Calculated properties

At the LAK on r2SCAN geometries level, an In atom (bonded to 6 O; 3.56 Å from the defect) at an O vacancy holding one H (charge -1; as H on metal; the missing O was bonded to 3 In and 1 Zn; nearest metals Zn at 1.9 Å, In at 2.2 Å, In at 2.6 Å, In at 3.1 Å and Zn at 3.7 Å) in amorphous oxide with a metal composition of In:Ga:Zn = 1:1:2 (remark: such values missed their lab check, which had only other elements; a learned potential made the glass; metals trap two of the electrons, and in HSE06 such forms are almost never as stable as charge +1; includes a lasting rearrangement of the glass) shows a ¹¹⁵In nuclear quadrupole coupling constant (C_Q) of 128 MHz.
According to RPBE ΔSCF on r2SCAN+rVV10 geometries, a surface Pt atom (bonded to 9 Pt, and to Mo of the adsorbate; 0.1 Å above the adsorbate-free surface's top heavy atom) beside the adsorbed product of the step MoO2Cl2 → MoO2Cl* + Cl* on bare Pt(111) surface (adsorbed at an areal density of 0.94/nm²) (remark: its lab check passed, but had no case like this; the program warned about the relaxation's electronic state; the product may have lower forms) has an EB(Pt 4f7/2) (EF = 0, calibrated to one experimental line) of 71.49 eV and an EB(Pt 4f7/2) − EB(substrate Pt 4f7/2) of 0.43 eV.
According to HSE06 ΔSCF, an N atom (bonded to 3 Si at 1.71 to 1.76 Å; 1.8 Å from the defect's centre; 2.2 Å into the amorphous Si3N4 from the interface) at a Si dangling bond (backed by two N and one O) (charge +1; 1.9 Å into the amorphous Si3N4 from the interface) in a stack of SiO2 on the Si3N4 substrate (remark: atoms' shifts narrowly missed their lab check; one small model of the interface) has an EB − ⟨EB⟩ for N 1s (average taken inside the amorphous Si3N4 without the defect) of 1.37 eV.
At the r2SCAN-D4//ωB97X-D3(BJ) level, the gas-phase dissociation SiH2ClBr → SiH2Br + Cl (remark: not checked against measurements) shows a dissociation energy at 0 K of 4.55 eV.
According to LDA on r2SCAN+rVV10 geometries, a free-standing rutile (P42/mnm) TiO2(110) slab with 4 cation layers (2×1 surface unit cell, area 38 Å², HF adsorbed on both sides, 2 on each) (remark: not checked against measurements; these methods wrongly put other TiO2 phases below rutile) has an energy above the bulk rutile polymorph (P42/mnm) plus free HF at 0 K of -149.9 meV per cation.
According to DFT-HSE06, N on O's site in amorphous In-Ga-Zn oxide (In:Ga:Zn = 2:3:1) (mean over 3 sites with 2 In + 2 Ga around the replaced O) (remark: a learned potential made the glass; not checked against measurements, and a related check on crystals missed; the RPA puts such levels lower in energy) has a (1−/1+) CTL below the CBM of 1.00 eV.
At the PBEsol + Boltzmann transport with electron-phonon scattering level, hexagonal WC [P-6m2] (remark: the same calculation in r2SCAN missed its lab check) shows a ρa(295 K), phonon-limited of 10.7 micro-ohm cm, an electron-phonon resistivity at 295 K along [001] of 10.9 micro-ohm cm, a 295 K lattice-scattering resistivity ρph (harmonic mean over the three principal axes) of 10.8 micro-ohm cm and an EMFP at 295 K (ρλ product / phonon-limited resistivity) of 23.0 nm.
According to HSE06 ΔSCF on r2SCAN geometries, an arsenic-on-nitrogen substitution complexed with the fluorine interstitial in GaN (charge -1, atom: Ga with 1 F at 1.87 Å, 3 N at 2.00 to 2.02 Å and 1 As at 2.24 Å, 1.9 Å from the defect) (remark: such values missed their lab check, which had only other elements) has a Ga 2p core-level shift relative to the perfect crystal of -0.75 eV.
At the r2SCAN + T-matrix and Boltzmann transport level, Mg on Al's site in zinc-blende AlP [F-43m] (charge -1, no free-carrier scattering, 1e20 defects/cm³) (remark: this method missed its lab check on dopants that give free carriers; the defect's scattering is probably a little low) shows a kL (T = 300 K, boundary scattering length 20 nm) of 12.2 W/(m K), a kL (T = 300 K, boundary scattering length 100 nm) of 27.4 W/(m K) and a kL (T = 300 K, boundary scattering length 1000 nm) of 51.9 W/(m K).
At the DFT-HSE06 level, polar orthorhombic (Pca21) Hf0.5Zr0.5O2 with Nd on 12.5% of the cation sites and compensating vacancies on 3.12% of the O sites (zero stress, single Hf14Zr14Nd4O62 SQS, single domain, axis 1 ∥ long axis, axis 3 ∥ P (fluorite reference)) (remark: not checked against measurements) shows an e33 piezoelectric coefficient of -0.82 C/m², an e31 piezoelectric coefficient of -0.79 C/m², an e32 piezoelectric coefficient of -1.13 C/m², an e15 piezoelectric coefficient of 0.03 C/m² and an e24 piezoelectric coefficient of 0.61 C/m².
According to ωB97M-V//ωB97X-D3(BJ), the gas-phase dissociation ZnMe(GeH3) → ZnMe + GeH3 (remark: not checked against measurements) has a dissociation energy at 0 K of 2.90 eV.
At the RPBE level, the (10-14) symmetric tilt boundary about the [1-210] axis in hexagonal close-packed Re (remark: the same calculation in r2SCAN missed its lab check) shows a grain boundary energy per unit area of 1.338 J/m2.
At the RPBE//rev-vdW-DF2 level, CHCHCHCHC* → CCHCHCHC* + H* on the Ni/Si-terminated NiSi(010) surface (lattice parameters b < a < c) (remark: the surface itself rearranges) shows an ETS − EIS, with the adsorbed reactant as initial state of 1.23 eV.
At the PBE0-D3(BJ)/SMD//B3LYP-D4 level, Si–O hydrolysis (cluster: Si(OH)2F-OSi(OH)3, model for: SiO2, reagent and solvent: water) (in neat water with 3 additional explicit waters, associative route) (remark: this method missed its lab check) shows a Gibbs energy ΔG of the post-reactive complex relative to the reactants at infinite separation (25 °C) of 10.4 kJ/mol.
At the DFT-r2SCAN level, an O atom (neighbours Zn at 1.95 Å (which has 4 O), Zn at 1.97 Å (4 O), In at 2.17 Å (6 O), In at 2.19 Å (5 O); 2.5 Å from the defect) at interstitial H (charge -1; as H on metal; nearest metals Zn at 1.8 Å, Zn at 1.9 Å, In at 2.1 Å, Zn at 2.9 Å and Zn at 3.0 Å) in a-In-Zn-O (cation ratio In:Zn = 1:3) (remark: not checked against measurements; a learned potential made the glass; usually not the lowest form at this charge; without the cell's charged background, about 0.2 eV higher per unit of positive charge; with the core hole its sign may differ) shows an initial-state O 1s core-level binding energy shift relative to the O average in the defect-free film of -0.41 eV and an O 1s binding energy shift in the initial-state approximation, relative to the same atom without the defect of -0.49 eV.
At the RPBE//rev-vdW-DF2 level, MoO2 adsorbate on the silicon-terminated (112) face of tetragonal-phase MoSi2 (remark: the same calculation in rev-vdW-DF2 missed its lab check on binding energies) shows a harmonic ΔG_ads at 200 °C, 10 Pa of -3.55 eV, a harmonic ΔG_ads at 300 °C, 10 Pa of -3.26 eV and a harmonic ΔG_ads at 400 °C, 10 Pa of -2.97 eV.